Relaxed structures from a DFT study of the etch step (*O)3SiF + HF(g) → (*O)2SiF2 + *OH (HF breaking the Si-O back bond; biaxially strained by -2%) on α-cristobalite SiO2(101) with 4.9 single silanols per nm²

They can include metastable forms, forms that only their symmetry keeps from distorting, and reference structures, such as a clean host or a free molecule. Many lattices were held, and may come from another functional. Learned potentials proposed many of the starting structures, and made any amorphous part.

A slab (2 F, 16 H, 63 O and 32 Si atoms), relaxed in r2SCAN+rVV10 with the first 40 atoms held:
113
Lattice="12.5996 0 0 -2.0113 12.438 0 0 0 22.5" pbc="T T F"
H 6.938 2.757 6
H 3.285 5.867 6
H -0.367 8.976 6
H 8.58 12.086 6
H 1.695 0.18 6.474
H 10.642 3.29 6.474
H 6.989 6.399 6.474
H 3.337 9.509 6.474
O 5.743 1.08 7.332
O 2.09 4.19 7.332
O 11.037 7.299 7.332
O 7.385 10.409 7.332
Si 6.457 2.491 7.355
Si 2.805 5.601 7.355
Si -0.848 8.71 7.355
Si 8.099 11.82 7.355
Si 2.209 0.289 7.843
O 9.081 0.508 7.774
Si 11.156 3.398 7.843
O 5.428 3.617 7.774
Si 7.503 6.507 7.843
O 1.776 6.727 7.774
Si 3.85 9.617 7.843
O 10.723 9.836 7.774
O 0 2.76 7.898
O 8.947 5.869 7.898
O 5.294 8.979 7.898
O 1.641 12.088 7.898
Si 5.127 0.017 8.345
O 2.335 1.803 8.29
Si 1.474 3.126 8.345
O 11.282 4.912 8.29
Si 10.421 6.236 8.345
O 7.629 8.022 8.29
Si 6.769 9.345 8.345
O 3.977 11.131 8.29
O 7.649 2.526 8.414
O 3.997 5.635 8.414
O 0.344 8.745 8.414
O 9.291 11.854 8.414
Si 8.928 1.671 8.885
O 10.222 2.625 8.912
Si 5.271 4.778 8.884
O 6.567 5.73 8.913
Si 1.618 7.886 8.889
O 2.914 8.84 8.914
Si 10.564 10.997 8.889
O -0.737 11.947 8.914
O 5.128 0.659 9.831
O 1.508 3.798 9.81
O 10.46 6.907 9.812
O 6.76 9.999 9.827
O 8.743 1.085 10.38
O 5.071 4.165 10.37
O 1.407 7.278 10.371
O 10.33 10.41 10.375
O 0.149 2.061 11.22
Si 0.834 3.526 11.242
O 9.02 5.214 11.186
Si 9.766 6.651 11.237
Si 4.464 0.417 11.279
O 5.362 8.331 11.285
Si 6.111 9.764 11.284
O 1.718 11.417 11.284
O 3.415 1.604 11.609
O -0.253 4.674 11.563
O 8.709 7.824 11.556
O 5.071 10.952 11.637
Si 9.293 1.293 11.893
Si 5.626 4.371 11.876
Si 1.935 7.436 11.897
Si 10.885 10.556 11.893
O -0.27 9.853 12.024
O 10.731 0.605 12.113
O 7.067 3.686 12.111
O 3.383 6.751 12.083
O 5.813 5.923 12.245
O 9.504 2.853 12.259
O 2.14 8.989 12.293
O -1.487 12.106 12.299
O 5.615 0.513 12.415
Si 12.264 1.031 12.382
O 1.978 3.639 12.386
Si 8.588 4.178 12.356
O 10.888 6.691 12.404
Si 4.889 7.247 12.399
O 7.266 9.834 12.414
Si 1.234 10.324 12.382
Si 3.239 2.714 12.775
Si -0.435 5.762 12.753
Si 8.53 8.892 12.767
Si 4.917 12.091 12.774
O 8.222 0.599 12.881
O 4.606 3.604 12.896
O 0.877 6.697 12.874
O 9.846 9.822 12.89
O -0.142 1.761 13.826
O 8.759 4.903 13.805
O 4.989 7.855 13.891
O 1.35 10.994 13.853
O 11.775 4.997 14.139
O 8.149 8.114 14.142
H 0.744 1.685 14.216
O 2.862 2.065 14.211
H 9.656 4.863 14.175
H 8.436 7.195 14.231
H 5.871 8.04 14.241
F 4.696 11.408 14.176
H 5.537 2.71 14.251
H -0.468 4.108 14.269
H 1.956 10.594 14.483
H 3.576 1.649 14.713
F 5.625 2.093 14.95

A slab (2 F, 16 H, 63 O and 32 Si atoms), relaxed in r2SCAN+rVV10 with the first 40 atoms held:
113
Lattice="12.5996 0 0 -2.0113 12.438 0 0 0 22.5" pbc="T T F"
H 6.938 2.757 6
H 3.285 5.867 6
H -0.367 8.976 6
H 8.58 12.086 6
H 1.695 0.18 6.474
H 10.642 3.29 6.474
H 6.989 6.399 6.474
H 3.337 9.509 6.474
O 5.743 1.08 7.332
O 2.09 4.19 7.332
O 11.037 7.299 7.332
O 7.385 10.409 7.332
Si 6.457 2.491 7.355
Si 2.805 5.601 7.355
Si -0.848 8.71 7.355
Si 8.099 11.82 7.355
Si 2.209 0.289 7.843
O 9.081 0.508 7.774
Si 11.156 3.398 7.843
O 5.428 3.617 7.774
Si 7.503 6.507 7.843
O 1.776 6.727 7.774
Si 3.85 9.617 7.843
O 10.723 9.836 7.774
O 0 2.76 7.898
O 8.947 5.869 7.898
O 5.294 8.979 7.898
O 1.641 12.088 7.898
Si 5.127 0.017 8.345
O 2.335 1.803 8.29
Si 1.474 3.126 8.345
O 11.282 4.912 8.29
Si 10.421 6.236 8.345
O 7.629 8.022 8.29
Si 6.769 9.345 8.345
O 3.977 11.131 8.29
O 7.649 2.526 8.414
O 3.997 5.635 8.414
O 0.344 8.745 8.414
O 9.291 11.854 8.414
Si 8.922 1.665 8.898
O 10.221 2.615 8.915
Si 5.272 4.779 8.885
O 6.569 5.731 8.913
Si 1.62 7.888 8.893
O 2.916 8.842 8.915
Si 10.567 10.998 8.889
O -0.733 11.947 8.916
O 5.161 0.729 9.786
O 1.516 3.78 9.818
O 10.484 6.861 9.828
O 6.675 10.042 9.81
O 8.708 1.084 10.402
O 5.069 4.179 10.374
O 1.426 7.31 10.39
O 10.358 10.416 10.382
Si 4.549 0.494 11.247
O 0.129 2.022 11.188
Si 0.827 3.482 11.238
O 9.037 5.126 11.183
Si 9.806 6.553 11.25
O 5.53 8.238 11.307
Si 6.217 9.701 11.317
O 2.035 11.406 11.351
O 3.335 1.537 11.52
O -0.252 4.634 11.558
O 8.752 7.713 11.582
Si 9.273 1.245 11.918
Si 5.578 4.323 11.905
Si 1.971 7.437 11.916
O -0.126 9.975 11.934
Si -1.627 10.553 11.879
O 5.204 10.776 12.01
O 10.718 0.556 12.076
O 7.028 3.604 12.095
O 3.433 6.768 12.064
O 7.525 9.838 12.246
H 6.22 1.61 12.281
O 9.473 2.799 12.309
O 5.814 5.849 12.348
O -1.497 12.098 12.341
O 5.693 0.802 12.351
Si 12.238 1.012 12.365
O 1.94 3.57 12.412
Si 8.551 4.12 12.358
O 10.918 6.616 12.424
Si 4.944 7.215 12.428
O 2.182 8.975 12.374
Si 1.365 10.366 12.399
Si 3.2 2.612 12.735
Si 8.674 8.836 12.746
O 4.529 3.534 12.85
Si -0.389 5.708 12.768
O 0.92 6.653 12.867
O 10.042 9.688 12.88
O 8.249 0.579 12.981
Si 5.503 11.631 13.355
O -0.204 1.776 13.798
O 8.694 4.87 13.798
O 5.021 7.882 13.897
O 1.364 11.064 13.873
O 2.824 1.84 14.119
O 8.208 8.142 14.14
H 3.13 0.928 14.217
H 0.688 1.726 14.18
H -0.46 4.018 14.234
H 9.584 4.828 14.184
O -0.748 4.938 14.155
H 8.423 7.205 14.244
H 5.896 8.075 14.261
H 2.215 11.054 14.331
F 4.206 11.726 14.261
F 6.456 10.88 14.37

A slab (2 F, 16 H, 63 O and 32 Si atoms), relaxed in r2SCAN+rVV10 with the first 40 atoms held:
113
Lattice="12.5996 0 0 -2.0113 12.438 0 0 0 22.5" pbc="T T F"
H 6.938 2.757 6
H 3.285 5.867 6
H -0.367 8.976 6
H 8.58 12.086 6
H 1.695 0.18 6.474
H 10.642 3.29 6.474
H 6.989 6.399 6.474
H 3.337 9.509 6.474
O 5.743 1.08 7.332
O 2.09 4.19 7.332
O 11.037 7.299 7.332
O 7.385 10.409 7.332
Si 6.457 2.491 7.355
Si 2.805 5.601 7.355
Si -0.848 8.71 7.355
Si 8.099 11.82 7.355
Si 2.209 0.289 7.843
O 9.081 0.508 7.774
Si 11.156 3.398 7.843
O 5.428 3.617 7.774
Si 7.503 6.507 7.843
O 1.776 6.727 7.774
Si 3.85 9.617 7.843
O 10.723 9.836 7.774
O 0 2.76 7.898
O 8.947 5.869 7.898
O 5.294 8.979 7.898
O 1.641 12.088 7.898
Si 5.127 0.017 8.345
O 2.335 1.803 8.29
Si 1.474 3.126 8.345
O 11.282 4.912 8.29
Si 10.421 6.236 8.345
O 7.629 8.022 8.29
Si 6.769 9.345 8.345
O 3.977 11.131 8.29
O 7.649 2.526 8.414
O 3.997 5.635 8.414
O 0.344 8.745 8.414
O 9.291 11.854 8.414
Si 8.928 1.672 8.884
O 10.222 2.623 8.912
Si 5.272 4.779 8.889
O 6.566 5.733 8.912
Si 1.617 7.886 8.886
O 2.915 8.838 8.915
Si 10.564 10.997 8.891
O -0.737 11.947 8.913
O 5.151 0.653 9.831
O 1.506 3.787 9.818
O 10.452 6.905 9.813
O 6.756 9.999 9.827
O 8.735 1.085 10.376
O 5.068 4.192 10.383
O 1.395 7.268 10.362
O 10.334 10.415 10.381
O 0.115 2.06 11.21
Si 0.817 3.519 11.245
O 8.988 5.218 11.182
Si 9.745 6.649 11.232
Si 4.455 0.416 11.263
O 5.349 8.327 11.279
Si 6.095 9.766 11.275
O 1.684 11.429 11.26
O 8.692 7.831 11.543
O 3.413 1.612 11.558
O -0.263 4.678 11.554
O 5.045 10.947 11.62
Si 9.268 1.303 11.893
Si 5.581 4.368 11.912
Si 1.899 7.447 11.891
Si 10.869 10.564 11.907
O 10.702 0.611 12.126
O 7.033 3.7 12.127
O 3.35 6.766 12.1
O -0.286 9.87 12.067
O 9.47 2.862 12.262
O 5.776 5.928 12.303
O 2.121 9.003 12.254
O -1.517 12.115 12.315
O 5.579 0.494 12.432
Si 12.234 1.042 12.384
O 1.937 3.604 12.415
Si 8.553 4.188 12.36
O 10.862 6.687 12.403
Si 4.857 7.249 12.383
O 7.238 9.835 12.414
Si 1.228 10.345 12.382
Si -0.457 5.76 12.748
Si 3.221 2.683 12.761
Si 8.506 8.89 12.759
Si 4.896 12.082 12.762
O 8.19 0.603 12.869
O 4.524 3.63 12.888
O 0.844 6.711 12.869
O 9.818 9.823 12.892
O -0.175 1.785 13.822
O 8.742 4.925 13.802
O 1.436 11.02 13.84
O 4.953 7.925 13.876
O 2.838 1.911 14.143
O 11.755 4.988 14.129
O 8.094 8.101 14.121
H 0.727 1.746 14.183
H -0.514 4.086 14.242
H 9.644 4.889 14.16
H 8.398 7.187 14.217
H 5.849 8.075 14.221
F 4.713 11.39 14.165
H 3.248 1.051 14.311
H 1.969 10.482 14.454
H 3.743 8.739 14.677
F 3.011 9.135 15.14

A slab (2 F, 16 H, 63 O and 32 Si atoms), relaxed in r2SCAN+rVV10 with the first 40 atoms held:
113
Lattice="12.5996 0 0 -2.0113 12.438 0 0 0 22.5" pbc="T T F"
H 6.938 2.757 6
H 3.285 5.867 6
H -0.367 8.976 6
H 8.58 12.086 6
H 1.695 0.18 6.474
H 10.642 3.29 6.474
H 6.989 6.399 6.474
H 3.337 9.509 6.474
O 5.743 1.08 7.332
O 2.09 4.19 7.332
O 11.037 7.299 7.332
O 7.385 10.409 7.332
Si 6.457 2.491 7.355
Si 2.805 5.601 7.355
Si -0.848 8.71 7.355
Si 8.099 11.82 7.355
Si 2.209 0.289 7.843
O 9.081 0.508 7.774
Si 11.156 3.398 7.843
O 5.428 3.617 7.774
Si 7.503 6.507 7.843
O 1.776 6.727 7.774
Si 3.85 9.617 7.843
O 10.723 9.836 7.774
O 0 2.76 7.898
O 8.947 5.869 7.898
O 5.294 8.979 7.898
O 1.641 12.088 7.898
Si 5.127 0.017 8.345
O 2.335 1.803 8.29
Si 1.474 3.126 8.345
O 11.282 4.912 8.29
Si 10.421 6.236 8.345
O 7.629 8.022 8.29
Si 6.769 9.345 8.345
O 3.977 11.131 8.29
O 7.649 2.526 8.414
O 3.997 5.635 8.414
O 0.344 8.745 8.414
O 9.291 11.854 8.414
Si 8.928 1.671 8.884
O 10.223 2.623 8.913
Si 5.272 4.778 8.887
O 6.567 5.731 8.912
Si 1.619 7.887 8.891
O 2.914 8.842 8.914
Si 10.563 10.998 8.885
O -0.735 11.944 8.915
O 5.142 0.661 9.829
O 1.508 3.778 9.822
O 10.462 6.905 9.812
O 6.751 10 9.83
O 8.745 1.08 10.379
O 5.072 4.161 10.367
O 1.412 7.29 10.378
O 10.299 10.425 10.372
O 0.14 2.029 11.216
O 9.028 5.19 11.173
Si 9.766 6.63 11.233
Si 4.458 0.407 11.263
Si 0.83 3.496 11.251
O 5.37 8.302 11.273
Si 6.111 9.735 11.286
O 1.73 11.397 11.257
O 3.4 1.579 11.594
O -0.255 4.648 11.569
O 8.703 7.799 11.553
O 5.058 10.909 11.667
Si 9.292 1.284 11.892
Si 5.608 4.348 11.887
Si 1.932 7.442 11.91
Si 10.867 10.539 11.883
O -0.287 9.834 11.969
O 10.725 0.584 12.123
O 7.06 3.67 12.092
O 3.38 6.763 12.099
O 9.495 2.838 12.275
Si 8.573 4.166 12.348
O 5.808 5.903 12.257
O 2.119 8.996 12.319
O -1.491 12.081 12.333
O 5.601 0.5 12.413
Si 12.257 1.012 12.388
O 1.947 3.576 12.42
O 10.887 6.675 12.399
Si 4.896 7.232 12.405
O 7.267 9.811 12.415
Si 1.206 10.321 12.357
Si 3.244 2.682 12.78
Si -0.436 5.746 12.752
Si 8.526 8.862 12.767
Si 4.909 12.083 12.755
O 8.22 0.574 12.874
O 4.561 3.609 12.874
O 0.872 6.683 12.87
O 9.842 9.796 12.888
O -0.155 1.747 13.831
O 8.747 4.909 13.789
O 1.328 10.957 13.847
O 5.021 7.865 13.883
O 11.766 4.988 14.14
O 8.152 8.081 14.142
H 0.757 11.699 14.068
H 0.743 1.735 14.198
O 2.882 1.955 14.187
H 9.647 4.875 14.155
H 8.417 7.152 14.211
H 5.911 8 14.237
F 4.642 11.474 14.202
H -0.491 4.094 14.269
H 3.591 1.529 14.7
H 3.18 12.224 15.085
F 4.743 0.473 15.538

A slab (2 F, 16 H, 63 O and 32 Si atoms), relaxed in r2SCAN+rVV10 with the first 40 atoms held:
113
Lattice="12.5996 0 0 -2.0113 12.438 0 0 0 22.5" pbc="T T F"
H 6.938 2.757 6
H 3.285 5.867 6
H -0.367 8.976 6
H 8.58 12.086 6
H 1.695 0.18 6.474
H 10.642 3.29 6.474
H 6.989 6.399 6.474
H 3.337 9.509 6.474
O 5.743 1.08 7.332
O 2.09 4.19 7.332
O 11.037 7.299 7.332
O 7.385 10.409 7.332
Si 6.457 2.491 7.355
Si 2.805 5.601 7.355
Si -0.848 8.71 7.355
Si 8.099 11.82 7.355
Si 2.209 0.289 7.843
O 9.081 0.508 7.774
Si 11.156 3.398 7.843
O 5.428 3.617 7.774
Si 7.503 6.507 7.843
O 1.776 6.727 7.774
Si 3.85 9.617 7.843
O 10.723 9.836 7.774
O 0 2.76 7.898
O 8.947 5.869 7.898
O 5.294 8.979 7.898
O 1.641 12.088 7.898
Si 5.127 0.017 8.345
O 2.335 1.803 8.29
Si 1.474 3.126 8.345
O 11.282 4.912 8.29
Si 10.421 6.236 8.345
O 7.629 8.022 8.29
Si 6.769 9.345 8.345
O 3.977 11.131 8.29
O 7.649 2.526 8.414
O 3.997 5.635 8.414
O 0.344 8.745 8.414
O 9.291 11.854 8.414
Si 8.929 1.672 8.886
O 10.223 2.624 8.912
Si 5.272 4.778 8.888
O 6.566 5.732 8.911
Si 1.618 7.884 8.885
O 2.91 8.844 8.915
Si 10.563 10.997 8.886
O -0.734 11.943 8.916
O 5.107 0.634 9.847
O 1.508 3.81 9.802
O 10.464 6.912 9.81
O 6.768 10.001 9.825
O 8.754 1.089 10.383
O 5.076 4.166 10.37
O 1.402 7.264 10.361
O 10.322 10.412 10.372
O 0.179 2.054 11.207
Si 0.835 3.534 11.231
O 9.02 5.217 11.177
Si 9.766 6.651 11.233
Si 4.482 0.457 11.322
O 5.342 8.347 11.274
Si 6.107 9.769 11.278
O 1.721 11.46 11.419
O -0.278 4.664 11.542
O 8.714 7.83 11.548
O 5.08 10.971 11.617
O 3.441 1.641 11.657
Si 9.31 1.306 11.894
Si 5.618 4.382 11.887
Si 1.935 7.406 11.884
Si 10.866 10.557 11.89
O -0.294 9.829 12.023
O 10.753 0.624 12.113
O 7.061 3.69 12.097
O 3.388 6.743 12.068
O 5.84 5.946 12.214
O 9.504 2.866 12.263
Si 8.575 4.185 12.35
O 2.118 8.967 12.278
O -1.479 12.1 12.302
O 5.647 0.532 12.443
Si 12.288 1.041 12.38
O 1.964 3.681 12.375
O 10.889 6.693 12.401
Si 4.894 7.247 12.385
O 7.255 9.826 12.416
Si 1.208 10.286 12.384
Si -0.444 5.746 12.741
Si 3.236 2.78 12.806
Si 8.521 8.885 12.767
Si 4.948 12.093 12.773
O 8.255 0.595 12.887
O 4.563 3.694 12.898
O 0.875 6.674 12.865
O 9.831 9.83 12.895
O -0.111 1.775 13.818
O 8.748 4.926 13.793
O 4.978 7.852 13.878
O 1.308 10.85 13.934
O 11.768 4.982 14.126
O 8.158 8.096 14.139
H 0.805 1.799 14.153
O 2.785 2.146 14.223
H -0.494 4.083 14.246
H 9.646 4.884 14.162
H 8.402 7.161 14.194
H 5.855 8.039 14.24
F 4.742 11.387 14.165
H 1.119 10.194 14.615
H 3.392 1.552 14.71
H 2.031 12.017 14.729
F 4.329 0.306 15.286

A slab (2 F, 16 H, 63 O and 32 Si atoms), relaxed in r2SCAN+rVV10 with the first 40 atoms held:
113
Lattice="12.5996 0 0 -2.0113 12.438 0 0 0 22.5" pbc="T T F"
H 6.938 2.757 6
H 3.285 5.867 6
H -0.367 8.976 6
H 8.58 12.086 6
H 1.695 0.18 6.474
H 10.642 3.29 6.474
H 6.989 6.399 6.474
H 3.337 9.509 6.474
O 5.743 1.08 7.332
O 2.09 4.19 7.332
O 11.037 7.299 7.332
O 7.385 10.409 7.332
Si 6.457 2.491 7.355
Si 2.805 5.601 7.355
Si -0.848 8.71 7.355
Si 8.099 11.82 7.355
Si 2.209 0.289 7.843
O 9.081 0.508 7.774
Si 11.156 3.398 7.843
O 5.428 3.617 7.774
Si 7.503 6.507 7.843
O 1.776 6.727 7.774
Si 3.85 9.617 7.843
O 10.723 9.836 7.774
O 0 2.76 7.898
O 8.947 5.869 7.898
O 5.294 8.979 7.898
O 1.641 12.088 7.898
Si 5.127 0.017 8.345
O 2.335 1.803 8.29
Si 1.474 3.126 8.345
O 11.282 4.912 8.29
Si 10.421 6.236 8.345
O 7.629 8.022 8.29
Si 6.769 9.345 8.345
O 3.977 11.131 8.29
O 7.649 2.526 8.414
O 3.997 5.635 8.414
O 0.344 8.745 8.414
O 9.291 11.854 8.414
Si 8.928 1.671 8.886
O 10.222 2.624 8.912
Si 5.272 4.779 8.883
O 6.567 5.731 8.913
Si 1.618 7.886 8.888
O 2.914 8.84 8.913
Si 10.565 10.997 8.889
O -0.737 11.948 8.913
O 5.124 0.662 9.83
O 1.506 3.801 9.808
O 10.457 6.907 9.812
O 6.76 10 9.826
O 8.743 1.087 10.381
O 5.076 4.165 10.371
O 1.404 7.277 10.369
O 10.337 10.411 10.376
O 0.131 2.075 11.218
Si 0.824 3.537 11.237
O 9.005 5.224 11.191
Si 9.757 6.659 11.237
Si 4.453 0.422 11.276
O 5.347 8.339 11.28
Si 6.101 9.769 11.28
O 1.714 11.419 11.283
O 3.404 1.609 11.604
O -0.258 4.69 11.554
O 8.706 7.838 11.551
O 5.064 10.962 11.625
Si 9.284 1.3 11.897
Si 5.621 4.378 11.879
Si 1.929 7.443 11.896
Si 10.879 10.568 11.899
O 10.722 0.614 12.127
O 7.06 3.697 12.136
O 3.374 6.756 12.09
O -0.278 9.869 12.057
O 5.803 5.932 12.241
O 9.495 2.86 12.26
O 2.138 8.999 12.277
O -1.495 12.121 12.294
O 5.602 0.519 12.415
Si 12.256 1.045 12.384
O 1.967 3.644 12.383
Si 8.584 4.188 12.367
O 10.878 6.7 12.405
Si 4.88 7.256 12.398
O 7.249 9.836 12.417
Si 1.232 10.331 12.391
Si -0.442 5.773 12.75
Si 3.228 2.721 12.771
Si 8.52 8.901 12.766
Si 4.907 12.097 12.764
O 8.212 0.603 12.883
O 4.595 3.611 12.894
O 0.866 6.711 12.874
O 9.83 9.84 12.89
O -0.138 1.776 13.826
O 8.774 4.915 13.812
O 4.988 7.869 13.887
O 1.345 10.978 13.872
O 11.768 4.999 14.131
O 8.143 8.12 14.14
H 0.75 1.698 14.213
O 2.854 2.073 14.208
H 5.497 2.755 14.25
H 9.679 4.88 14.167
H 8.442 7.205 14.233
H 5.873 8.051 14.231
F 4.668 11.401 14.16
H -0.48 4.106 14.254
H 2.128 10.772 14.392
H 3.581 1.712 14.735
F 5.597 2.142 14.953

A slab (2 F, 16 H, 63 O and 32 Si atoms), relaxed in r2SCAN+rVV10 with the first 40 atoms held:
113
Lattice="12.5996 0 0 -2.0113 12.438 0 0 0 22.5" pbc="T T F"
H 6.938 2.757 6
H 3.285 5.867 6
H -0.367 8.976 6
H 8.58 12.086 6
H 1.695 0.18 6.474
H 10.642 3.29 6.474
H 6.989 6.399 6.474
H 3.337 9.509 6.474
O 5.743 1.08 7.332
O 2.09 4.19 7.332
O 11.037 7.299 7.332
O 7.385 10.409 7.332
Si 6.457 2.491 7.355
Si 2.805 5.601 7.355
Si -0.848 8.71 7.355
Si 8.099 11.82 7.355
Si 2.209 0.289 7.843
O 9.081 0.508 7.774
Si 11.156 3.398 7.843
O 5.428 3.617 7.774
Si 7.503 6.507 7.843
O 1.776 6.727 7.774
Si 3.85 9.617 7.843
O 10.723 9.836 7.774
O 0 2.76 7.898
O 8.947 5.869 7.898
O 5.294 8.979 7.898
O 1.641 12.088 7.898
Si 5.127 0.017 8.345
O 2.335 1.803 8.29
Si 1.474 3.126 8.345
O 11.282 4.912 8.29
Si 10.421 6.236 8.345
O 7.629 8.022 8.29
Si 6.769 9.345 8.345
O 3.977 11.131 8.29
O 7.649 2.526 8.414
O 3.997 5.635 8.414
O 0.344 8.745 8.414
O 9.291 11.854 8.414
Si 8.924 1.67 8.885
O 10.221 2.618 8.916
Si 5.272 4.779 8.887
O 6.566 5.731 8.91
Si 1.618 7.888 8.891
O 2.914 8.842 8.911
Si 10.565 10.997 8.89
O -0.735 11.947 8.911
O 5.185 0.637 9.844
O 1.488 3.802 9.809
O 10.43 6.916 9.811
O 6.81 9.975 9.825
O 8.692 1.064 10.375
O 5.067 4.165 10.366
O 1.401 7.314 10.385
O 10.347 10.424 10.382
H 5.146 11.732 10.739
O 0.021 2.13 11.196
Si 0.764 3.569 11.225
O 8.89 5.316 11.197
Si 9.695 6.721 11.229
Si 6.053 9.804 11.245
Si 4.44 0.477 11.267
O 5.306 8.375 11.329
O 4.964 11.005 11.348
O 1.704 11.474 11.306
O 3.352 1.659 11.472
O -0.291 4.756 11.512
O 8.679 7.937 11.526
Si 9.22 1.36 11.891
Si 5.55 4.381 11.901
Si 1.891 7.486 11.924
Si 10.843 10.631 11.914
O 9.455 2.935 12.149
O 3.331 6.802 12.143
O -0.307 9.959 12.127
O 10.64 0.652 12.152
O 6.998 3.705 12.153
O 5.751 5.942 12.242
Si 8.512 4.237 12.349
O 2.084 9.043 12.327
O -1.555 12.195 12.277
Si 12.173 1.104 12.375
O 1.879 3.635 12.399
O 10.814 6.735 12.402
Si 4.85 7.275 12.435
O 7.17 9.918 12.411
Si 1.219 10.399 12.417
O 5.504 0.694 12.461
Si 3.168 2.707 12.707
Si -0.497 5.812 12.729
Si 8.453 8.99 12.745
O 8.146 0.739 12.913
O 4.471 3.648 12.858
O 0.803 6.759 12.877
O 9.766 9.927 12.891
Si 6.69 0.475 13.509
O -0.217 1.841 13.815
O 8.733 4.908 13.813
O 4.978 7.863 13.932
O 1.395 11.11 13.878
O 2.777 1.907 14.072
H 9.648 4.89 14.141
O 11.716 5.011 14.095
O 8.076 8.194 14.112
H 3.181 1.045 14.238
H 0.694 1.804 14.154
H -0.54 4.112 14.201
H 8.421 7.3 14.23
H 5.868 8.073 14.249
F 4.582 11.481 14.16
H 2.046 10.716 14.467
F 6.443 1.485 14.692

A slab (2 F, 16 H, 63 O and 32 Si atoms), relaxed in r2SCAN+rVV10 with the first 40 atoms held:
113
Lattice="12.5996 0 0 -2.0113 12.438 0 0 0 22.5" pbc="T T F"
H 6.938 2.757 6
H 3.285 5.867 6
H -0.367 8.976 6
H 8.58 12.086 6
H 1.695 0.18 6.474
H 10.642 3.29 6.474
H 6.989 6.399 6.474
H 3.337 9.509 6.474
O 5.743 1.08 7.332
O 2.09 4.19 7.332
O 11.037 7.299 7.332
O 7.385 10.409 7.332
Si 6.457 2.491 7.355
Si 2.805 5.601 7.355
Si -0.848 8.71 7.355
Si 8.099 11.82 7.355
Si 2.209 0.289 7.843
O 9.081 0.508 7.774
Si 11.156 3.398 7.843
O 5.428 3.617 7.774
Si 7.503 6.507 7.843
O 1.776 6.727 7.774
Si 3.85 9.617 7.843
O 10.723 9.836 7.774
O 0 2.76 7.898
O 8.947 5.869 7.898
O 5.294 8.979 7.898
O 1.641 12.088 7.898
Si 5.127 0.017 8.345
O 2.335 1.803 8.29
Si 1.474 3.126 8.345
O 11.282 4.912 8.29
Si 10.421 6.236 8.345
O 7.629 8.022 8.29
Si 6.769 9.345 8.345
O 3.977 11.131 8.29
O 7.649 2.526 8.414
O 3.997 5.635 8.414
O 0.344 8.745 8.414
O 9.291 11.854 8.414
Si 8.924 1.668 8.885
O 10.22 2.617 8.916
Si 5.271 4.779 8.888
O 6.565 5.732 8.912
Si 1.618 7.889 8.891
O 2.915 8.842 8.911
Si 10.565 10.998 8.884
O -0.734 11.946 8.911
O 5.195 0.627 9.849
O 1.499 3.807 9.807
O 10.399 6.91 9.817
O 6.844 9.973 9.822
O 8.693 1.035 10.365
O 5.06 4.18 10.371
O 1.395 7.33 10.391
O 10.337 10.415 10.368
H 5.212 11.746 10.686
O 0.043 2.123 11.179
Si 0.781 3.563 11.224
Si 6.08 9.811 11.232
Si 4.478 0.456 11.285
O 8.911 5.317 11.263
Si 9.7 6.73 11.263
O 5.282 8.404 11.309
O 5.005 11.032 11.305
O 1.74 11.454 11.331
O 3.397 1.64 11.5
O -0.275 4.743 11.522
O 8.685 7.943 11.586
Si 9.241 1.329 11.876
Si 5.562 4.38 11.903
Si 1.894 7.479 11.928
Si 10.856 10.626 11.888
O 10.67 0.626 12.117
O 9.462 2.905 12.112
O 7.002 3.688 12.125
O 3.344 6.804 12.115
O -0.304 9.916 12.073
O -1.509 12.189 12.237
Si 12.2 1.086 12.349
O 5.756 5.945 12.261
O 1.899 3.616 12.395
Si 8.52 4.2 12.371
O 10.857 6.749 12.396
Si 4.864 7.279 12.4
O 2.081 9.029 12.379
O 7.165 9.901 12.422
Si 1.204 10.384 12.414
O 5.543 0.637 12.485
Si 3.192 2.701 12.719
Si -0.483 5.801 12.738
Si 8.479 9.017 12.799
O 8.186 0.698 12.914
O 4.487 3.654 12.869
O 0.832 6.733 12.89
O 9.785 9.968 12.891
Si 6.746 0.325 13.491
O -0.201 1.81 13.796
O 8.672 4.76 13.875
O 5.139 7.845 13.902
O 1.338 11.15 13.853
F 4.7 11.271 14.017
H 0.709 1.791 14.135
O 2.802 1.912 14.092
O 11.734 5.009 14.106
H 4.882 8.753 14.098
H -0.571 4.092 14.194
H 9.563 4.959 14.196
O 8.3 8.316 14.239
H 3.225 1.06 14.258
H 7.457 7.878 14.409
H 1.194 10.633 14.65
F 6.485 1.2 14.774
